DFT results

| Formula | Space group | System | Method | Remark | Total magnetic moment per cell [μB] | Highest spin magnetic moment among all atomic sites [μB] |
|---|---|---|---|---|---|---|
| Ba3PSb2 | No. 189 | Sn(Sb), doped with 12.5% tin | DFT (PBEsol) | doubtful: the moment doesn't fit the electron count, so bands are partly filled on this k-mesh | 0.778 | 0.159 |
| rhombohedral perovskite potassium metaniobate | - | Co(Nb), 1/7 substitution | r2SCAN+rVV10 | - | 4 | 2.545 |
| PtSSe | No. 166 | substitutional vanadium on the platinum site, 1/8 substitution | r2SCAN+rVV10 | doubtful: the moment doesn't fit the electron count, so bands are partly filled on this k-mesh | 1.504 | 1.572 |
| Li4N6Si2Sr3 | No. 12 | V(Si)^0, 45 atoms per supercell | DFT (PBEsol) | doubtful: the moment doesn't fit the electron count, so bands are partly filled on this k-mesh | 3.511 | 0.702 |